Calculated properties

## wurtzite AlN with Mg on 4.17% of the cation sites and V on 2.08% of the cation sites, stress-free, one quasi-random Al45Mg2VN48 cell, single domain
PBEsol results
remark: not checked against measurements
C$_{11}$: 362 GPa
C$_{12}$: 135 GPa
C$_{13}$: 108 GPa
C$_{33}$: 329 GPa
C$_{44}$: 106 GPa

## polar orthorhombic (Pca21) HfO2 with Ti on 6.25% of the cation sites, (111) film at +1% biaxial strain, one quasi-random Hf30Ti2O64 cell, single domain, axis 1 the long one and 3 along the polarization as counted from fluorite
r²SCAN results
remark: not checked against measurements
C$_{11}$: 268 GPa
C$_{22}$: 385 GPa
C$_{33}$: 386 GPa
C$_{23}$: 111 GPa
C$_{13}$: 60 GPa
C$_{12}$: 90 GPa

## polar orthorhombic (Pca21) ZrO2, (111) film at +3% biaxial strain, single domain, axis 1 the long one and 3 along the polarization as counted from fluorite
PBEsol results
remark: not checked against measurements
C$_{11}$: 238 GPa
C$_{22}$: 343 GPa
C$_{33}$: 349 GPa
C$_{23}$: 101 GPa
C$_{13}$: 59 GPa
C$_{12}$: 75 GPa

## polar orthorhombic (Pca21) HfO$_2$ with Mg on 9.38% of the cation sites and compensating vacancies on 4.69% of the O sites, 0 GPa, Hf$_{29}$Mg$_3$O$_{61}$ quasirandom supercell, single configuration, single domain, 1-axis on the long axis, 3-axis on the polarization vector as defined from cubic fluorite
LDA results
remark: not checked against measurements
C$_{11}$: 336 GPa
C$_{22}$: 380 GPa
C$_{33}$: 379 GPa
C$_{23}$: 128 GPa
C$_{13}$: 123 GPa
C$_{12}$: 154 GPa

## wz-ZnO with Hf and compensating vacancies on 4.17% and 4.17% of the cation lattice sites, respectively, zero stress, single Zn$_{44}$Hf$_2$O$_{48}$ SQS, monodomain state
PBEsol results
remark: not checked against measurements; the gap is narrow, which makes responses unsure
C$_{11}$: 178 GPa
C$_{12}$: 108 GPa
C$_{13}$: 94 GPa
C$_{33}$: 157 GPa
C$_{44}$: 34 GPa

## HfO$_2$ in the polar orthorhombic Pca2_1 structure doped with Sn at 6.25% of cation sites and containing uncompensated O vacancies at 1.56% of O sites, 0 GPa, Hf$_{30}$Sn$_2$O$_{63}$ quasirandom supercell, single configuration, single domain, 1-axis on the long axis, 3-axis on the polarization vector as defined from cubic fluorite
PBEsol results
remark: not checked against measurements
C$_{11}$: 355 GPa
C$_{22}$: 370 GPa
C$_{33}$: 368 GPa
C$_{23}$: 120 GPa
C$_{13}$: 102 GPa
C$_{12}$: 133 GPa

## polar Pca2₁ orthorhombic Hf$_{0.5}$Zr$_{0.5}$O$_2$, biaxially strained (+2%) (001) film, one Hf$_{16}$Zr$_{16}$O$_{64}$ special quasi-random supercell, monodomain state, direction 1 the long axis and direction 3 the polar axis, with P measured from fluorite
r²SCAN results
remark: not checked against measurements
C$_{11}$: 223 GPa
C$_{22}$: 371 GPa
C$_{33}$: 359 GPa
C$_{23}$: 108 GPa
C$_{13}$: 58 GPa
C$_{12}$: 64 GPa

## Mg/Zr co-substituted wurtzite Al$_{0.75}$Sc$_{0.25}$N with cation-site fractions of 2.08% Mg and 2.08% Zr, zero stress, single Al$_{34}$Sc$_{12}$ZrMgN$_{48}$ SQS, monodomain state
r2SCAN+rVV10 results
remark: not checked against measurements
C$_{11}$: 322 GPa
C$_{12}$: 147 GPa
C$_{13}$: 129 GPa
C$_{33}$: 242 GPa
C$_{44}$: 103 GPa

## vacancy-compensated Ca-doped wurtzite AlN (Ca on 18.8% of cation sites, vacancies on 6.25% of N sites), zero stress, single Al$_{39}$Ca$_9$N$_{45}$ SQS, monodomain state
LDA results
remark: not checked against measurements
C$_{11}$: 270 GPa
C$_{12}$: 130 GPa
C$_{13}$: 98 GPa
C$_{33}$: 200 GPa
C$_{44}$: 86 GPa

## gadolinium- and gallium-doped Pca2_1 Hf$_{0.5}$Zr$_{0.5}$O$_2$ with the two dopants on 6.25% and 6.25% of the cation sites respectively and 3.12% of the O sites vacant for charge compensation, 0 GPa, Hf$_{14}$Zr$_{14}$Gd$_2$Ga$_2$O$_{62}$ quasirandom supercell, single configuration, single domain, 1-axis on the long axis, 3-axis on the polarization vector as defined from cubic fluorite
HSE06 results
remark: not checked against measurements
C$_{11}$: 322 GPa
C$_{22}$: 391 GPa
C$_{33}$: 385 GPa
C$_{23}$: 129 GPa
C$_{13}$: 101 GPa
C$_{12}$: 127 GPa

## Zn/Hf co-substituted wurtzite AlN with cation-site fractions of 16.7% Zn and 16.7% Hf, single-domain (0001) epitaxial film, +3% biaxial strain, alloy modeled by one Al$_{32}$Zn$_8$Hf$_8$N$_{48}$ SQS
r2SCAN+rVV10 results
remark: not checked against measurements
C$_{11}$: 288 GPa
C$_{12}$: 117 GPa
C$_{13}$: 118 GPa
C$_{33}$: 198 GPa
C$_{44}$: 110 GPa

## wurtzite AlN with Gd on 8.33% of the cation sites, (0001) film at +2% biaxial strain, one quasi-random Al44Gd4N48 cell, single domain
r2SCAN+rVV10 results
remark: not checked against measurements
C$_{11}$: 325 GPa
C$_{12}$: 115 GPa
C$_{13}$: 109 GPa
C$_{33}$: 289 GPa
C$_{44}$: 115 GPa